First-principles data

1. tetragonal Rh2HfIn (I4/mmm, no. 139): DFT (r2SCAN) bulk modulus 191 GPa
2. orthorhombic NaSi2N3 (Cmc21, no. 36): hybrid DFT (HSE06) calculated band gap 5.81 eV
3. cubic LuHfRu2 (Fm-3m, no. 225): DFT (r2SCAN) shear modulus 84 GPa, Young's modulus 218 GPa
4. rhombohedral InSnTe (R-3m, no. 166): r2SCAN+rVV10 step in the vacuum level across a free layer 0.00 eV
5. CdZn15Ta8N24 (P1): r2SCANh net moment 0.00 μB/atom
6. monoclinic Cu2ZnSiSeS3 (Cm, no. 8): derived from HSE06, and from the study of doping limits (r2SCAN+rVV10, against HSE06's band edges) span between the two doping limits 0.65 eV
7. monoclinic Ba16Cu15AuO24 (Cm, no. 8): r2SCANh calculated band gap with spin-orbit coupling 3.10 eV, density 5.23 g/cm³, energy above competing phases 36 meV/atom
8. NbNi4 (I4/m), (231) surface, no spin: DFT (r2SCAN) work function 4.66 eV